According to HSE06 hybrid DFT, a neutral C_i center in graphite (carbon) in P63/mmc (36-atom cell) has a calculated highest occupied to lowest unoccupied eigenvalue gap of 0.093 eV, a total spin moment ms of the cell of 1.999 μ_B and a largest local spin magnetic moment μ_spin of 0.218 μ_B.
At the PBE+D3(BJ) level, ordered GaTe0.5Se0.5 in P-6m2 shows a calculated highest occupied to lowest unoccupied eigenvalue gap of 0.092 eV.
At the GGA-PBEsol level, Zn substituting for Ga in InGa2As2Sb in Cm (under -1% of biaxial strain in the (001) plane (on the ordered crystal's own axes), 1 in 10) shows a calculated highest occupied to lowest unoccupied eigenvalue gap of 0.000 eV.
At the r2SCAN+rVV10 level, Si5C3 in P-43m shows a calculated highest occupied to lowest unoccupied eigenvalue gap of 0.000 eV.
According to GGA-PBE, a neutral O_i center in ordered Cd0.5Zn0.5In2O4 in F-43m (28-atom cell) has a calculated highest occupied to lowest unoccupied eigenvalue gap of 0.396 eV.
According to PBE+D3(BJ), TiHf2S3Se3 in P3m1 has a calculated highest occupied to lowest unoccupied eigenvalue gap of 0.000 eV.
According to GFN1-xTB (tight binding), S substituting for Ge (site 1 of 3) in SiGe in P3m1 (1 in 12) has a calculated highest occupied to lowest unoccupied eigenvalue gap of 0.000 eV.
At the GGA-PBE level, a Se_N center (site 3 of 4) in AlIn5N6 in R3 (1 in 12) shows a calculated highest occupied to lowest unoccupied eigenvalue gap of 0.000 eV.
According to HSE06 hybrid DFT, a neutral S-on-Se antisite (site 2 of 2) in Hg6SSe2Te3 in P3m1 (36-atom cell) has a calculated highest occupied to lowest unoccupied eigenvalue gap of 0.000 eV.
According to GGA-PBE, a neutral V_Sb center (next to 1 Al and 3 In) in ordered In0.2Ga0.4Al0.4Sb in Cm (30-atom cell) has a calculated highest occupied to lowest unoccupied eigenvalue gap of 0.000 eV.
At the GGA-PBEsol level, P substituting for Si in Sn2Ge5Si in I-4 (1 in 4) shows a calculated highest occupied to lowest unoccupied eigenvalue gap of 0.000 eV.
At the GGA-PBEsol level, a Pb_Ga center (site 2 of 4) in AlGa2Sb3 in Pm (1 in 8) shows a calculated highest occupied to lowest unoccupied eigenvalue gap of 0.000 eV.